Task: estimate the GGA-PBEsol result for Mn at the Mo(110)/β-Si3N4(0001) coincidence interface (1 solute per 1.05 nm², 15:2 surface unit cell match, twist angle 19.5°, Si3N4 strain 3.6% and 1.5%) (remark: not checked against measurements; an idealized interface, with no sites tried inside the Si3N4).
Answer: minimum segregation energy over all sites, relative to a substitutional site in bulk Mo (negative if bound) -0.68 eV

Q: What does r²SCAN give for Zn solute atom in the [001]-tilt Σ5 (210) symmetric grain boundary of bcc Mo (replacing the least crowded molybdenum atom, one solute atom for every 0.89 nm²) (remark: this method missed its lab check)?
A: The solute segregation energy, referenced to a substitutional site in bulk Mo (negative values favour segregation) is -0.27 eV.

Task: estimate the GGA-PBEsol result for Ta at the coincidence interface of Mo(110) with Ti-terminated TiN(111) (one solute atom per 0.98 nm², matched at 14:13 surface cells, rotated by 0.8°, TiN strained by 0.2% and -2.7%) (remark: not checked against measurements; an idealized interface, with no sites tried inside the TiN).
Answer: minimum segregation energy over all sites, relative to a substitutional site in bulk Mo (negative if bound) 0.07 eV

Task: estimate the r²SCAN result for Cu at the coincidence interface of Mo(110) with Ru(0001) (substituting for Mo 1.2 Å from the interface plane, one solute atom per 1.05 nm², matched at 15:16 surface cells, rotated by 24.7°, Ru strained by 3% and 0.9%) (remark: not checked against measurements; an idealized interface, with no sites tried inside the Ru).
Answer: solute segregation energy, referenced to a substitutional site in bulk Mo (negative values favour segregation) -0.33 eV

Task: estimate the RPBE result for rhenium at the coincidence-lattice interface of molybdenum (110) with the aluminum-terminated (0001) face of α-phase Al2O3 (1 solute per 0.77 nm², 11:4 surface unit cell match, twist angle 7.1°, Al2O3 strain 2.4% and -3.9%) (remark: not checked against measurements; an idealized interface, with no sites tried inside the Al2O3; the cell's two interfaces act on each other across the thin layer).
Answer: minimum segregation energy over all sites, relative to a substitutional site in bulk Mo (negative if bound) -0.34 eV

Q: What does r²SCAN give for Co at the coincidence interface of Mo(110) with Ta-terminated WC-type TaN(0001) (one solute atom per 1.05 nm², matched at 15:14 surface cells, rotated by 0.4°, TaN strained by 1.4% and -0.7%) (remark: not checked against measurements; an idealized interface, with no sites tried inside the TaN)?
A: The minimum segregation energy over all sites, relative to a substitutional site in bulk Mo (negative if bound) is -0.33 eV.